Simulation summary

Crystal, Symmetry, System, Theory, Result
Au7Ge, "Fm-3m, no. 225", -, PET-OMat-S (machine-learned potential), Hill shear modulus 1.65 GPa; modulus of elasticity (Hill average) 4.93 GPa; single-crystal elastic constant C11 109.7 GPa; single-crystal elastic constant C12 106.2 GPa; single-crystal elastic constant C44 1.60 GPa; Poisson's ratio (Hill) 0.492
MoV2Ti, "Immm, no. 71", lattice parameters set to TiV2Cr values, r2SCAN, bulk modulus 237 GPa